Calculated properties

TASK gives interstitial C near the interface of SiO2 with the ±c faces of 4H-SiC (4H-SiC(000-1)/a-SiO2, C face, interface 2, 4.5 Å into a-SiO2, with 1 O + 1 Si nearest neighbours in charge state +2 and 1 O + 2 Si in charge state -2) (remark: one site in one model; shallow levels aren't counted; includes a wider rearrangement of the stack) a thermodynamically stable charge state with E_F at the 4H-SiC valence band maximum of 1 e and a q(E_F = E_C), 4H-SiC of -1 e.